1. MnLaTlO₄ [No. 129]: r²SCAN theoretical density 7.28 g/cc, atomisation energy per atom 5.18 eV atom⁻¹, DOS(EF) 0.01 per eV per atom
2. ScLiSe₂ [No. 12]: r²SCAN+D4 mean atomic volume 20 A^3/atom
3. Al₂YGe₂ [No. 164]: r²SCAN formation energy per atom -0.5 eV atom⁻¹
4. NaBS₂O₈ [No. 13]: r²SCAN+rVV10 shear modulus of elasticity 18 GPa, Young's modulus E 47 GPa
5. cesium dimolybdate [No. 15]: r²SCAN+U theoretical density 3.91 g/cc, formation energy ΔEcp relative to the most competing phases 19 meV/atom
6. FeCuF₄ [No. 12]: r²SCAN formation energy per atom -2.1 eV atom⁻¹
7. platinum(IV) bromide [No. 217]: HSE theoretical band gap 1.8 eV
8. V₂O₃F [No. 74]: r²SCAN+U+rVV10 fit to orders width of the magnon spectrum from mapping the energies of magnetic orders onto a spin model 262 meV, Curie-Weiss temperature from energy mapping 133 K, magnon stiffness by total-energy mapping analysis 171 meV Å² [expt.: V2O3F (rutile, P42/mnm): Curie-Weiss temperature -70 K]
9. BiGdTe [No. 139]: r²SCAN+rVV10 theoretical density 9.11 g/cc, formation energy ΔEcp relative to the most competing phases 22 meV/atom, atomisation energy per atom 4.31 eV atom⁻¹, DOS(EF) 0.05 per eV per atom
10. Co₃Sr₄O₉ [No. 8]: HSE bandgap calculated with the HSE06 hybrid functional 2.60 eV
11. V₂Tl₂Cl₅F [No. 123]: r²SCAN+U mean atomic volume 23 A^3/atom
12. Sc₃CNCl₂ [No. 160]: HSE theoretical smallest valence-to-conduction band separation at the same k-point 1.49 eV
13. GeSiP₂ [No. 160]: r²SCAN mean atomic volume 22 A^3/atom
14. ZnBa₂F₆ [No. 139]: HSE theoretical smallest valence-to-conduction band separation at the same k-point 8.15 eV, theoretical density 5.44 g/cc, formation energy ΔEcp relative to the most competing phases 27 meV/atom
15. europium(II) hydride [No. 62]: r²SCAN+rVV10 largest atom-resolved magnetic moment 6.58 μB, μ0M 2.08 T, FM stabilisation energy against the most favourable competing order 16 meV per magnetic atom
16. PbGeMo₂S₆ [No. 7]: r²SCAN+rVV10 mean atomic volume 21 A^3/atom
17. WCoCl₅ [No. 67]: r²SCAN+U+rVV10 theoretical density 3.83 g/cc
18. CsLiMoP2 [I-4m2]: HSE theoretical density 4.03 g/cc
19. Ag₃Sb₄O₁₃ [No. 160]: r²SCAN (remark: the magnetic order is undecided) magnetization M 0.0 Bohr magnetons per atom
20. In₃ZnTi₅ [No. 193]: GGA-PBE magnetization M 0.0 Bohr magnetons per atom
21. PdBa₂O₃ [No. 71]: GGA-PBE formation energy per atom -2.0 eV atom⁻¹
22. PaO₂Cl [No. 63]: DD-r²SCANH with spin-orbit coupling theoretical band gap 4.8 eV
23. Ca2MgP2 [Ibam]: LAK formation energy per atom -1.2 eV atom⁻¹
24. germanium [No. 140]: GGA-PBE formation energy per atom 0.3 eV atom⁻¹